Relaxed structures from a DFT study of an extra C atom in amorphous Ta50N32O18

They can include metastable forms, forms that only their symmetry keeps from distorting, and reference structures, such as a clean host or a free molecule. Many lattices were held, and may come from another functional. Learned potentials proposed many of the starting structures, and made any amorphous part.

A cell of the glass after its guest was taken out (36 N, 20 O and 56 Ta atoms), relaxed in r2SCAN:
112
Lattice="11.3117 -0.0504 -0.1958 -0.054 11.1777 -0.075 -0.2001 -0.0748 10.9276" pbc="T T T"
N 9.046 8.423 -0.129
N 8.007 3.269 0.048
N 7.001 6.16 0.307
Ta 3.828 4.692 0.395
N 1.196 6.45 0.428
O 3.541 0.9 0.469
Ta 9.696 2.106 0.626
O 0.298 9.3 0.684
Ta 10.745 7.242 0.793
Ta 9.67 10.084 0.795
N 5.495 3.818 0.857
Ta 8.92 5.091 0.967
N 4.28 6.678 1.03
O 0.368 2.373 1.106
Ta 0.379 4.402 1.18
Ta 7.405 8.003 1.238
N 2.902 9.49 1.187
O 7.972 1.029 1.353
Ta 6.488 10.637 1.44
N 2.401 4.319 1.673
Ta 6.98 2.789 1.8
Ta 2.384 6.493 2.041
Ta 3.57 0.105 2.148
O 10.298 0.499 2.126
Ta 4.486 8.524 2.103
N 9.142 6.951 2.179
Ta 5.731 5.594 2.268
N 8.249 9.742 2.321
O 5.467 1.153 2.36
Ta 1.095 9.052 2.641
N 7.616 4.615 2.699
O 1.65 0.01 2.802
Ta 0.549 1.789 3.13
N 6.593 7.307 3.14
O 2.599 2.288 3.31
Ta 9.39 3.573 3.386
Ta 3.48 4.185 3.4
Ta 9.718 8.588 3.375
Ta 8.639 0.458 3.507
N 0.17 3.787 3.498
N 7.61 2.195 3.869
N 2.211 5.744 3.946
Ta 0.061 5.841 3.857
Ta 6.813 9.249 4.029
Ta 8.266 6.224 4.07
N 0.046 9.792 4.244
O 3.863 0.158 4.271
N 4.734 8.685 4.255
O 4.713 2.909 4.466
Ta 6.522 3.952 4.481
Ta 2.869 7.785 4.491
Ta 5.806 1.044 4.57
Ta 1.936 10.619 4.833
N 10.127 7.09 4.883
N 8.641 10.052 4.887
Ta 5.544 6.784 5.058
Ta 2.951 2.225 5.417
Ta 10.486 -0.048 5.467
Ta 0.14 2.966 5.621
Ta 0.451 8.351 5.824
Ta 8.49 2.303 5.88
Ta 2.167 5.129 5.924
Ta 4.726 10.079 5.911
N 3.654 6.598 6.024
N 7.512 6.881 5.977
N 5.738 4.797 6.133
Ta 8.92 8.468 6.201
N 4.505 1.105 6.453
Ta 10.792 5.846 6.493
N 10.49 1.629 6.646
O 0.917 10.429 6.563
Ta 7.576 11.015 6.654
Ta 5.462 2.809 7.048
N 3.427 3.713 7.023
Ta 7.624 5.038 7.109
O 9.531 10.485 7.138
N 0.624 4.27 7.227
Ta 6.418 8.087 7.423
O 8.977 3.563 7.48
Ta 2.717 0.356 7.62
Ta 4.55 5.54 7.61
N 0.909 7.298 7.602
Ta 3.088 7.96 7.645
N 6.02 10.167 7.66
N 9.355 5.996 7.991
Ta 1.938 3.117 8.318
N 8.413 8.441 8.262
Ta 10.552 7.936 8.545
Ta 10.536 0.574 8.591
N 6.384 6.222 8.562
Ta 7.847 2.301 8.701
N 2.573 9.827 8.739
O 1.053 1.21 8.753
O 8.007 0.282 8.898
Ta 4.595 9.985 9.041
N 5.811 2.475 9.065
O -0.047 9.783 9.127
Ta 10.01 4.366 9.226
Ta 1.259 6.127 9.342
N 9.823 2.33 9.439
O 4.447 5.188 9.592
Ta 8.191 6.74 9.591
N 2.845 7.392 9.694
Ta 7.367 9.668 9.682
Ta 4.26 1.571 9.856
Ta 6.447 4.444 9.883
O 3.046 3.109 9.981
N 0.591 4.259 9.965
Ta 4.969 7.279 10.029
Ta 1.703 8.983 10.269
O 5.692 11.056 10.424
O 10.137 0.24 10.553

A cell of the glass after its guest was taken out (36 N, 20 O and 56 Ta atoms), relaxed in r2SCAN:
112
Lattice="11.3117 -0.0504 -0.1958 -0.054 11.1777 -0.075 -0.2001 -0.0748 10.9276" pbc="T T T"
N 8.017 3.354 -0.003
N 6.942 6.181 0.26
O 3.569 0.855 0.516
Ta 9.689 2.151 0.513
Ta 3.762 4.647 0.49
N 1.328 6.246 0.524
O 0.486 9.352 0.579
Ta 9.847 10.033 0.605
N 5.503 3.842 0.828
Ta 10.908 7.202 0.752
Ta 8.938 5.147 0.966
O 0.373 2.365 1.068
N 4.258 6.641 1.075
O 7.988 1.093 1.227
Ta 0.425 4.403 1.233
Ta 7.504 8.001 1.179
Ta 6.603 10.629 1.327
N 3.008 9.412 1.413
Ta 7.012 2.83 1.744
N 2.475 4.139 1.921
O 10.336 0.463 1.956
N 9.203 6.971 2.083
N 8.404 9.764 2.112
Ta 3.714 0.011 2.166
O 5.546 1.148 2.248
Ta 5.735 5.57 2.247
Ta 2.436 6.499 2.214
Ta 4.674 8.427 2.166
Ta 1.179 9.07 2.618
O 1.714 0.093 2.716
N 7.655 4.65 2.675
Ta 0.417 1.772 3.012
N 6.611 7.37 3.063
Ta 9.446 3.594 3.341
Ta 9.786 8.588 3.257
Ta 8.791 0.467 3.356
N 0.21 3.79 3.486
Ta 3.607 4.295 3.549
N 7.787 2.214 3.78
Ta 0.149 5.801 4.044
Ta 8.355 6.255 4.045
Ta 6.87 9.317 3.999
N 2.302 5.813 4.136
O 3.943 0.202 4.234
N 0.102 9.764 4.233
N 4.784 8.779 4.307
Ta 6.015 1.146 4.369
O 1.964 1.968 4.366
Ta 6.569 3.929 4.413
O 4.664 2.854 4.454
Ta 2.903 7.829 4.633
N 8.763 9.999 4.588
Ta 1.9 10.8 4.767
Ta 5.619 6.758 4.908
N 10.118 7.134 4.971
Ta 10.445 -0.083 5.383
Ta 0.421 2.881 5.572
Ta 8.671 2.376 5.794
N 7.464 6.917 5.929
Ta 0.448 8.351 5.862
Ta 3.263 2.073 5.969
Ta 4.606 10.219 5.968
N 5.75 4.774 6.083
Ta 2.186 5.245 6.125
Ta 8.796 8.585 6.085
N 3.935 6.798 6.167
N 5.215 1.06 6.277
N 10.551 1.648 6.544
O 0.834 10.352 6.52
Ta 10.64 5.574 6.59
Ta 7.301 0.202 6.883
O 9.135 10.607 6.909
Ta 7.653 5.108 7.041
Ta 5.73 2.86 7.074
N 0.726 4.183 7.197
N 3.5 3.643 7.307
O 9.217 3.823 7.274
Ta 6.294 8.074 7.38
Ta 4.529 5.448 7.62
N 0.589 7.277 7.724
Ta 2.824 7.81 7.652
N 5.924 10.096 7.713
Ta 2.307 0.157 7.793
N 9.267 6.186 8.009
N 8.198 8.526 8.144
Ta 10.188 0.672 8.421
Ta 1.839 3.005 8.495
N 6.282 6.221 8.494
Ta 10.306 8.101 8.579
O 10.748 9.929 8.637
Ta 7.841 2.414 8.695
O 0.868 1.232 8.798
N 2.282 9.624 8.838
O 7.984 0.346 8.965
Ta 4.364 9.947 8.978
N 5.781 2.495 9.126
Ta 9.935 4.532 9.264
N 9.785 2.453 9.382
Ta 1.1 6.057 9.393
Ta 8.021 6.785 9.53
O 4.399 5.115 9.627
Ta 7.206 9.678 9.609
N 2.842 7.084 9.663
Ta 4.223 1.477 9.842
Ta 6.386 4.446 9.878
N 0.603 4.167 9.963
O 3.01 3.019 10.11
Ta 4.91 7.185 10.081
O 5.609 11.011 10.34
O 10.086 0.335 10.478
Ta 2.082 8.697 10.504
N 9.021 8.322 10.581

A cell of the glass after its guest was taken out (36 N, 20 O and 56 Ta atoms), relaxed in r2SCAN:
112
Lattice="11.3117 -0.0504 -0.1958 -0.054 11.1777 -0.075 -0.2001 -0.0748 10.9276" pbc="T T T"
N 8.028 3.362 0.062
N 6.967 6.178 0.308
O 3.592 0.815 0.426
Ta 3.822 4.563 0.406
Ta 9.706 2.173 0.536
N 1.359 6.653 0.461
O 0.468 9.339 0.626
Ta 10.802 7.295 0.743
Ta 9.839 10.092 0.728
N 5.535 3.821 0.862
O 0.375 2.459 1.046
Ta 8.938 5.143 1.003
Ta 0.423 4.47 1.143
N 4.273 6.556 1.092
Ta 7.499 8.009 1.214
O 8.02 1.088 1.298
Ta 6.529 10.664 1.436
N 2.977 9.545 1.537
N 2.391 4.366 1.706
Ta 7.042 2.817 1.814
O 10.408 0.525 2.042
N 9.2 6.966 2.15
Ta 4.577 8.454 2.138
Ta 3.574 0.305 2.185
Ta 2.439 6.452 2.171
N 8.349 9.77 2.179
O 5.529 1.236 2.305
Ta 5.708 5.53 2.302
N 7.666 4.649 2.722
Ta 1.141 9.047 2.686
O 2.736 2.148 2.795
O 1.633 0.004 2.881
Ta 0.628 1.794 2.966
N 6.611 7.337 3.103
Ta 9.744 8.588 3.323
Ta 8.817 0.474 3.398
Ta 9.495 3.606 3.391
N 0.282 3.788 3.484
Ta 3.391 4.001 3.477
N 7.826 2.217 3.838
Ta 0.116 5.824 3.965
Ta 6.8 9.325 3.985
N 2.27 5.706 4.074
Ta 8.321 6.247 4.1
N 4.755 8.698 4.323
N 0.049 9.736 4.295
O 3.791 0.287 4.397
Ta 6.006 1.192 4.386
Ta 6.563 3.921 4.448
O 4.648 2.867 4.622
Ta 2.864 7.773 4.616
N 8.721 10.019 4.597
Ta 1.865 10.665 4.894
Ta 5.558 6.676 4.956
N 10.062 7.117 5.004
Ta 10.336 11.003 5.423
Ta 0.356 2.753 5.552
Ta 8.6 2.267 5.863
N 7.369 6.985 5.934
Ta 0.367 8.291 5.889
Ta 4.593 10.211 5.933
Ta 3.249 1.957 6.001
Ta 2.151 5.127 6.044
N 5.751 4.829 6.104
N 3.757 6.651 6.098
Ta 8.634 8.663 6.139
N 6.602 9.55 6.113
N 5.251 1.006 6.326
N 10.497 1.569 6.594
Ta 10.615 5.527 6.569
O 0.804 10.275 6.613
Ta 5.662 2.911 7.049
O 8.96 10.682 6.968
Ta 7.65 5.146 7.05
N 3.478 3.677 7.215
N 0.672 4.097 7.156
Ta 6.941 0.173 7.282
O 9.161 3.782 7.295
Ta 4.532 5.5 7.625
Ta 2.841 7.822 7.63
Ta 6.202 8.191 7.625
N 0.603 7.28 7.714
Ta 2.255 0.096 7.883
N 9.266 6.192 7.996
N 8.185 8.526 8.233
Ta 1.87 3.017 8.431
Ta 10.143 0.682 8.481
N 6.338 6.207 8.54
Ta 10.295 8.117 8.533
O 10.724 9.954 8.639
Ta 7.913 2.558 8.713
O 0.885 1.247 8.811
N 2.445 9.584 8.913
Ta 4.528 9.963 8.93
O 7.953 0.438 9.111
N 5.806 2.551 9.086
Ta 9.949 4.571 9.275
N 9.851 2.49 9.433
Ta 1.13 6.136 9.4
O 4.438 5.124 9.617
Ta 8.072 6.792 9.584
N 2.921 7.098 9.637
Ta 4.333 1.375 9.756
Ta 7.31 9.708 9.76
Ta 6.423 4.437 9.879
O 3.082 2.973 10.016
N 0.657 4.268 9.991
Ta 4.939 7.164 10.171
O 5.662 10.977 10.414
O 10.118 0.345 10.536
Ta 2.148 8.654 10.635
N 8.975 8.395 10.661

A cell of the glass with one added C atom (1 C, 36 N, 20 O and 56 Ta atoms), relaxed in r2SCAN:
113
Lattice="11.3117 -0.0504 -0.1958 -0.054 11.1777 -0.075 -0.2001 -0.0748 10.9276" pbc="T T T"
N 8.035 3.367 0.009
N 6.947 6.195 0.271
O 3.576 0.825 0.463
Ta 9.717 2.152 0.528
Ta 3.751 4.663 0.501
N 1.342 6.242 0.537
O 0.52 9.38 0.587
Ta 9.869 10.045 0.66
N 5.498 3.838 0.813
Ta 10.942 7.226 0.788
Ta 8.969 5.157 0.96
O 0.387 2.371 1.11
N 4.271 6.663 1.071
O 8.016 1.1 1.244
Ta 0.43 4.416 1.249
Ta 7.559 7.998 1.161
Ta 6.606 10.649 1.349
N 3.037 9.424 1.39
Ta 7.007 2.835 1.722
N 2.47 4.139 1.925
O 10.368 0.467 1.98
Ta 3.724 0.037 2.137
N 9.21 6.99 2.092
N 8.393 9.767 2.132
O 5.548 1.175 2.22
Ta 5.722 5.567 2.236
Ta 2.463 6.543 2.209
Ta 4.702 8.448 2.163
N 7.644 4.648 2.617
Ta 1.223 9.103 2.627
O 1.733 0.134 2.707
Ta 0.413 1.792 3.07
N 6.64 7.367 3.056
Ta 9.848 8.603 3.316
Ta 8.837 0.516 3.361
Ta 9.453 3.639 3.394
N 0.205 3.81 3.502
Ta 3.567 4.319 3.555
N 7.802 2.217 3.773
Ta 6.906 9.33 3.944
Ta 0.173 5.854 4.018
Ta 8.351 6.246 4.009
N 2.312 5.867 4.129
O 3.937 0.22 4.2
N 0.136 9.829 4.241
Ta 5.994 1.236 4.34
N 4.842 8.746 4.303
O 1.939 1.987 4.425
O 4.583 2.846 4.425
Ta 6.471 3.899 4.362
Ta 2.935 7.866 4.627
N 8.817 10.038 4.558
Ta 1.918 10.852 4.758
Ta 5.598 6.711 4.898
C 10.12 7.18 4.963
N 8.364 4.458 5.191
Ta 10.454 -0.065 5.425
Ta 0.395 2.944 5.631
Ta 0.479 8.423 5.85
Ta 8.631 2.391 5.859
N 7.381 6.98 5.921
Ta 4.681 10.277 5.886
Ta 3.259 2.157 6.019
N 6.676 9.59 6.05
N 5.753 4.775 6.092
Ta 2.171 5.298 6.124
Ta 8.736 8.636 6.086
N 3.911 6.808 6.177
N 5.281 1.04 6.282
O 0.872 10.444 6.528
N 10.51 1.678 6.585
Ta 10.732 5.838 6.584
O 9.064 10.661 6.927
Ta 5.71 2.895 7.12
Ta 7.628 5.125 7.08
Ta 7.144 0.216 7.155
N 0.648 4.276 7.242
N 3.478 3.725 7.329
O 9.066 3.713 7.497
Ta 6.239 8.224 7.55
Ta 4.53 5.495 7.644
Ta 2.865 7.847 7.657
Ta 2.324 0.257 7.819
N 0.657 7.386 7.757
N 9.303 6.147 8.025
N 8.21 8.507 8.189
Ta 10.194 0.677 8.45
Ta 1.824 3.087 8.509
N 6.309 6.255 8.514
Ta 10.313 8.108 8.609
O 10.78 9.952 8.623
N 2.449 9.68 8.746
O 0.867 1.27 8.8
Ta 7.878 2.541 8.785
Ta 4.528 9.975 8.864
O 7.978 0.41 9.046
N 5.765 2.529 9.159
Ta 9.998 4.514 9.271
N 9.849 2.442 9.446
Ta 1.147 6.115 9.424
O 4.371 5.173 9.642
Ta 8.056 6.775 9.56
N 2.84 7.211 9.714
Ta 7.326 9.691 9.694
Ta 4.202 1.484 9.79
Ta 6.346 4.459 9.894
N 0.625 4.2 9.987
O 3.02 3.039 10.104
Ta 4.925 7.208 10.093
O 5.663 10.943 10.296
O 10.107 0.319 10.501
Ta 2.096 8.854 10.458
N 9.067 8.331 10.603

A cell of the glass after its guest was taken out (36 N, 20 O and 56 Ta atoms), relaxed in r2SCAN:
112
Lattice="11.3117 -0.0504 -0.1958 -0.054 11.1777 -0.075 -0.2001 -0.0748 10.9276" pbc="T T T"
N 8.024 3.354 0.027
N 6.939 6.163 0.279
O 3.593 0.857 0.544
Ta 9.702 2.172 0.523
Ta 3.783 4.559 0.481
N 1.343 6.491 0.494
O 0.49 9.317 0.564
Ta 10.832 7.246 0.739
Ta 9.868 10.067 0.671
N 5.522 3.806 0.846
Ta 8.92 5.142 0.987
O 0.378 2.426 1.075
N 4.258 6.577 1.069
Ta 0.432 4.467 1.153
Ta 7.519 7.993 1.184
O 8.014 1.081 1.26
N 2.996 9.444 1.43
Ta 6.587 10.634 1.388
Ta 7.041 2.81 1.784
N 2.412 4.19 1.873
O 10.393 0.498 1.992
N 9.196 6.967 2.123
N 8.393 9.757 2.136
Ta 3.681 0.032 2.192
Ta 2.458 6.454 2.208
Ta 4.652 8.412 2.161
O 5.537 1.151 2.294
Ta 5.708 5.535 2.257
Ta 1.153 9.068 2.609
N 7.65 4.649 2.699
O 1.711 0.144 2.819
Ta 0.48 1.85 3.011
N 6.605 7.348 3.067
Ta 9.775 8.593 3.293
Ta 8.837 0.479 3.37
Ta 9.448 3.615 3.387
N 0.171 3.859 3.475
Ta 3.473 4.205 3.601
N 7.819 2.204 3.814
Ta 0.118 5.856 4.013
Ta 6.84 9.336 3.97
N 2.261 5.827 4.137
Ta 8.328 6.255 4.066
O 2.094 2.363 4.226
N 0.095 9.752 4.248
O 3.837 0.259 4.328
N 4.803 8.712 4.319
Ta 6.025 1.182 4.362
Ta 6.558 3.912 4.418
O 4.667 2.849 4.487
Ta 2.888 7.834 4.637
N 8.774 10.02 4.569
Ta 1.915 10.602 4.85
Ta 5.585 6.672 4.895
N 10.051 7.153 5.004
Ta 10.387 11.063 5.363
Ta 0.4 2.849 5.563
Ta 8.612 2.291 5.845
Ta 3.278 1.965 5.927
N 7.361 6.987 5.926
Ta 0.382 8.325 5.893
Ta 4.633 10.22 5.934
N 5.736 4.794 6.083
Ta 2.153 5.27 6.128
Ta 8.671 8.663 6.109
N 6.639 9.571 6.084
N 3.891 6.763 6.156
N 5.265 1.022 6.306
N 10.516 1.63 6.556
Ta 10.594 5.542 6.575
O 0.826 10.302 6.574
O 9.011 10.684 6.925
Ta 7.633 5.14 7.032
Ta 5.681 2.898 7.066
Ta 7.041 0.195 7.222
N 3.491 3.643 7.243
N 0.709 4.152 7.18
O 9.156 3.795 7.3
Ta 4.528 5.45 7.631
Ta 2.825 7.791 7.631
Ta 6.202 8.183 7.57
N 0.568 7.298 7.734
Ta 2.301 0.127 7.822
N 9.249 6.195 7.999
N 8.161 8.523 8.202
Ta 10.175 0.697 8.447
Ta 1.893 3.005 8.446
N 6.305 6.202 8.512
Ta 10.262 8.123 8.555
O 10.714 9.957 8.614
Ta 7.912 2.556 8.72
O 0.88 1.236 8.77
N 2.408 9.605 8.873
Ta 4.504 9.93 8.89
O 7.959 0.423 9.073
N 5.795 2.482 9.099
Ta 9.938 4.572 9.27
N 9.852 2.484 9.42
Ta 1.091 6.087 9.402
O 4.388 5.088 9.633
Ta 8.03 6.777 9.563
N 2.87 7.068 9.633
Ta 7.289 9.695 9.722
Ta 4.284 1.386 9.814
Ta 6.376 4.416 9.874
N 0.666 4.21 9.991
O 3.056 2.963 10.066
Ta 4.909 7.139 10.119
O 5.633 10.936 10.369
O 10.108 0.343 10.504
Ta 2.125 8.654 10.538
N 9.017 8.36 10.603

A cell of the glass after its guest was taken out (36 N, 20 O and 56 Ta atoms), relaxed in r2SCAN:
112
Lattice="11.3117 -0.0504 -0.1958 -0.054 11.1777 -0.075 -0.2001 -0.0748 10.9276" pbc="T T T"
N 8.058 3.386 0.021
N 6.974 6.181 0.295
N 1.407 6.592 0.426
O 3.602 0.878 0.54
Ta 9.731 2.186 0.528
Ta 3.794 4.575 0.46
O 0.502 9.32 0.526
Ta 9.885 10.082 0.68
N 5.532 3.821 0.828
Ta 10.883 7.275 0.763
Ta 8.967 5.16 0.98
N 4.279 6.603 1.035
O 0.385 2.458 1.109
Ta 0.48 4.482 1.087
Ta 7.591 7.999 1.213
O 8.019 1.107 1.255
N 3.013 9.477 1.422
Ta 6.6 10.645 1.397
Ta 7.048 2.836 1.744
N 2.412 4.234 1.857
O 10.406 0.521 2.006
Ta 4.658 8.444 2.137
N 8.399 9.801 2.146
Ta 3.688 0.068 2.195
Ta 5.719 5.565 2.241
Ta 2.479 6.482 2.159
O 5.535 1.161 2.305
N 9.383 6.921 2.271
N 7.652 4.675 2.643
Ta 1.174 9.107 2.604
O 1.732 0.184 2.837
Ta 0.482 1.879 3.065
N 6.68 7.338 3.074
Ta 8.849 0.557 3.362
Ta 9.442 3.655 3.419
Ta 9.784 8.672 3.358
N 0.146 3.892 3.493
Ta 3.455 4.25 3.615
N 7.775 2.232 3.784
Ta 0.025 5.977 3.779
Ta 6.865 9.346 3.95
N 2.187 5.888 4.089
Ta 8.366 6.234 4.097
O 2.104 2.414 4.245
N 0.099 9.807 4.225
O 3.824 0.27 4.349
N 4.821 8.736 4.266
Ta 6.014 1.206 4.387
Ta 6.455 3.908 4.356
O 4.629 2.855 4.476
Ta 2.915 7.875 4.579
N 8.744 10.11 4.562
Ta 5.601 6.701 4.869
Ta 1.903 10.579 4.869
N 8.336 4.417 5.197
Ta 10.387 11.081 5.372
Ta 0.405 2.845 5.593
Ta 0.279 8.265 5.806
Ta 3.289 1.939 5.93
Ta 8.632 2.389 5.869
N 7.419 6.979 5.947
Ta 4.636 10.236 5.92
N 5.796 4.794 6.106
Ta 2.198 5.338 6.067
Ta 8.636 8.747 6.121
N 6.623 9.568 6.083
N 3.96 6.85 6.158
N 5.258 1.04 6.321
N 10.518 1.642 6.564
Ta 10.712 5.682 6.65
O 0.804 10.29 6.58
O 9.009 10.738 6.93
Ta 5.683 2.911 7.088
N 0.77 4.202 7.125
Ta 7.688 5.154 7.091
N 3.52 3.66 7.203
Ta 6.993 0.186 7.264
O 9.186 3.767 7.444
Ta 4.525 5.463 7.61
Ta 2.834 7.872 7.577
Ta 6.203 8.169 7.568
N 0.625 7.364 7.728
Ta 2.274 0.113 7.823
N 9.293 6.207 8.016
N 8.154 8.538 8.23
Ta 1.926 3.029 8.413
Ta 10.195 0.702 8.472
N 6.33 6.217 8.518
Ta 10.283 8.121 8.505
O 10.704 9.971 8.621
Ta 7.936 2.567 8.743
O 0.896 1.271 8.77
N 2.429 9.63 8.887
Ta 4.527 9.964 8.891
O 7.978 0.428 9.093
N 5.804 2.528 9.124
Ta 9.981 4.575 9.271
Ta 1.151 6.111 9.362
N 9.886 2.478 9.454
O 4.411 5.115 9.619
Ta 8.069 6.804 9.593
N 2.928 7.105 9.56
Ta 7.295 9.71 9.74
Ta 4.316 1.396 9.816
Ta 6.392 4.44 9.871
O 3.083 2.98 10.04
N 0.717 4.231 9.967
Ta 4.965 7.153 10.116
O 5.645 10.955 10.389
O 10.148 0.354 10.522
Ta 2.161 8.646 10.547
N 9.022 8.383 10.652

A cell of the glass with one added C atom (1 C, 36 N, 20 O and 56 Ta atoms), relaxed in r2SCAN:
113
Lattice="11.3117 -0.0504 -0.1958 -0.054 11.1777 -0.075 -0.2001 -0.0748 10.9276" pbc="T T T"
N 7.993 3.289 0.033
C 7.028 6.105 0.29
O 3.44 0.91 0.516
Ta 9.651 2.053 0.51
N 5.992 8.831 0.509
Ta 3.606 4.635 0.592
N 1.615 5.839 0.57
O 0.576 9.687 0.585
Ta 9.866 9.895 0.611
Ta 11.128 6.948 0.747
N 5.463 3.79 0.797
O 0.334 2.214 1.047
Ta 8.964 5.021 0.954
Ta 7.847 7.898 1.028
N 4.329 6.656 1.104
O 7.952 1.057 1.266
Ta 0.506 4.212 1.288
N 3.126 9.423 1.284
Ta 6.52 10.636 1.404
Ta 6.934 2.805 1.745
O 10.316 0.412 1.933
N 2.598 3.582 1.987
Ta 3.681 0.061 2.136
N 8.4 9.684 2.138
O 5.522 1.173 2.235
Ta 5.779 5.542 2.164
Ta 2.51 6.664 2.222
N 9.431 6.833 2.204
Ta 4.746 8.464 2.25
Ta 1.22 9.096 2.539
O 1.721 0.069 2.735
N 7.689 4.612 2.702
Ta 0.392 1.717 3.025
N 6.657 7.345 3.037
Ta 8.805 0.436 3.331
Ta 9.856 8.581 3.305
Ta 9.437 3.537 3.385
N 0.207 3.75 3.478
Ta 3.521 4.26 3.525
N 7.795 2.182 3.815
Ta 0.054 5.847 3.866
Ta 6.916 9.273 3.97
N 2.232 5.821 4.062
Ta 8.316 6.255 4.075
O 3.903 0.271 4.226
N 0.13 9.76 4.218
Ta 5.991 1.206 4.359
Ta 6.565 3.926 4.418
N 4.86 8.701 4.369
O 1.84 1.868 4.478
O 4.638 2.89 4.487
N 8.811 9.993 4.566
Ta 2.938 7.864 4.665
Ta 1.905 10.749 4.76
Ta 5.607 6.655 4.935
N 10.107 7.196 4.977
Ta 10.383 11.081 5.329
Ta 0.331 2.914 5.59
Ta 8.566 2.26 5.853
Ta 0.465 8.387 5.864
Ta 4.686 10.273 5.91
Ta 3.224 2.096 5.957
Ta 2.147 5.242 6.046
N 7.423 6.949 5.956
N 5.731 4.803 6.099
Ta 8.725 8.64 6.149
N 6.683 9.519 6.081
N 3.835 6.723 6.166
N 5.21 1.085 6.302
Ta 10.784 5.818 6.543
O 0.834 10.398 6.526
N 10.503 1.628 6.572
O 9.056 10.633 6.943
Ta 7.648 5.091 7.037
Ta 7.064 0.174 7.137
Ta 5.672 2.915 7.074
N 0.605 4.216 7.192
N 3.455 3.703 7.251
O 9.003 3.626 7.442
Ta 6.252 8.126 7.559
Ta 4.5 5.474 7.691
Ta 2.888 7.863 7.718
Ta 2.294 0.238 7.783
N 0.696 7.354 7.77
N 9.375 6.08 8.015
N 8.224 8.492 8.284
Ta 10.203 0.623 8.433
Ta 1.828 3.051 8.456
N 6.329 6.149 8.494
O 10.801 9.893 8.638
Ta 10.378 8.045 8.66
Ta 4.453 10.047 8.705
O 0.825 1.229 8.792
Ta 7.825 2.473 8.777
N 2.395 9.684 8.763
O 7.73 0.339 9.034
N 5.725 2.465 9.093
Ta 10.077 4.429 9.205
N 9.795 2.369 9.433
Ta 1.266 6.054 9.43
Ta 8.082 6.699 9.534
O 4.352 5.201 9.704
Ta 6.957 9.607 9.725
Ta 4.174 1.462 9.824
N 2.881 7.296 9.786
N 0.641 4.094 9.892
Ta 6.296 4.423 9.915
O 3.024 3.058 10.044
Ta 5.031 7.212 10.193
O 9.857 0.205 10.449
O 5.393 11.037 10.386
Ta 1.964 8.906 10.496
N 9.499 7.996 10.644

A cell of the glass after its guest was taken out (36 N, 20 O and 56 Ta atoms), relaxed in r2SCAN:
112
Lattice="11.3117 -0.0504 -0.1958 -0.054 11.1777 -0.075 -0.2001 -0.0748 10.9276" pbc="T T T"
N 8.025 3.364 0.041
N 6.933 6.175 0.277
O 3.571 0.834 0.473
Ta 9.697 2.14 0.511
Ta 3.749 4.627 0.509
N 1.327 6.163 0.55
O 0.508 9.389 0.587
Ta 9.868 10.022 0.656
N 5.502 3.827 0.827
Ta 10.954 7.205 0.78
Ta 8.956 5.144 0.998
O 0.365 2.36 1.101
N 4.246 6.637 1.095
Ta 7.539 7.988 1.165
O 7.996 1.097 1.258
Ta 0.423 4.393 1.27
N 3.019 9.417 1.404
Ta 6.594 10.634 1.352
Ta 7.005 2.827 1.763
N 2.478 4.101 1.947
O 10.347 0.468 1.964
Ta 3.702 0.036 2.136
N 9.226 6.972 2.105
N 8.393 9.744 2.129
O 5.543 1.172 2.229
Ta 5.73 5.551 2.238
Ta 2.434 6.494 2.228
Ta 4.663 8.425 2.171
Ta 1.192 9.069 2.619
O 1.708 0.099 2.708
N 7.658 4.649 2.699
Ta 0.407 1.767 3.056
N 6.622 7.355 3.064
Ta 9.796 8.594 3.294
Ta 8.825 0.479 3.358
Ta 9.447 3.603 3.404
N 0.206 3.787 3.513
Ta 3.592 4.285 3.566
N 7.814 2.21 3.81
Ta 0.125 5.82 4.036
Ta 6.861 9.334 3.958
N 2.282 5.806 4.144
Ta 8.344 6.262 4.068
O 3.915 0.209 4.2
N 0.108 9.765 4.248
Ta 6.004 1.201 4.333
N 4.812 8.717 4.314
O 1.944 1.952 4.407
O 4.63 2.834 4.443
Ta 6.559 3.916 4.422
Ta 2.903 7.816 4.647
N 8.782 10.02 4.562
Ta 1.894 10.807 4.763
Ta 5.599 6.683 4.905
N 10.094 7.167 5.005
Ta 10.385 11.072 5.349
Ta 0.387 2.868 5.609
Ta 8.604 2.298 5.849
N 7.382 6.991 5.93
Ta 0.434 8.357 5.878
Ta 4.647 10.263 5.88
Ta 3.253 2.116 6.007
N 5.716 4.789 6.081
Ta 2.151 5.242 6.134
Ta 8.689 8.658 6.106
N 6.642 9.577 6.069
N 3.886 6.761 6.176
N 5.262 1.044 6.279
O 0.852 10.359 6.526
N 10.507 1.634 6.581
Ta 10.605 5.586 6.572
O 9.024 10.657 6.927
Ta 7.629 5.144 7.03
Ta 5.707 2.902 7.091
Ta 7.08 0.213 7.173
N 0.675 4.189 7.217
N 3.467 3.69 7.326
O 9.128 3.781 7.331
Ta 6.203 8.199 7.557
Ta 4.529 5.469 7.653
N 0.577 7.302 7.731
Ta 2.827 7.789 7.663
Ta 2.315 0.207 7.791
N 9.264 6.178 8.023
N 8.176 8.512 8.199
Ta 10.164 0.67 8.441
Ta 1.821 3.023 8.523
N 6.303 6.222 8.513
Ta 10.289 8.097 8.586
O 10.743 9.935 8.612
Ta 7.882 2.555 8.743
N 2.41 9.635 8.748
O 0.858 1.228 8.796
Ta 4.501 9.95 8.844
O 7.948 0.415 9.051
N 5.786 2.495 9.128
Ta 9.963 4.541 9.27
N 9.83 2.455 9.423
Ta 1.106 6.08 9.418
Ta 8.033 6.76 9.566
O 4.364 5.15 9.654
N 2.811 7.167 9.722
Ta 7.282 9.685 9.693
Ta 4.225 1.437 9.777
Ta 6.351 4.439 9.891
N 0.621 4.168 9.962
O 3.034 3.005 10.099
Ta 4.886 7.184 10.121
O 5.624 10.928 10.32
O 10.076 0.312 10.491
Ta 2.083 8.823 10.464
N 9.065 8.306 10.604
